According to DFT-HSE06, a Si-centred dangling bond with O₂Si back-bonds near the interface of SiO2 grown on Si(110) (a-SiO2, 1.4 Å from interface 1, EF at Si VBM, chemical potential from the H2 molecule) (remark: one site in one model; not checked against measurements) has a defect formation energy with the hydrogen-passivated site as the starting structure, charge +1 of 0.93 eV, a defect formation energy with the hydrogen-passivated site as the starting structure, charge 0 of 1.54 eV and a defect formation energy with the hydrogen-passivated site as the starting structure, charge -1 of 3.08 eV.